Crystal	Symmetry	Method	Calculated direct gap Eg^dir [eV]
Cu2MgSiTe4	I-42m, #121	HSE06	1.65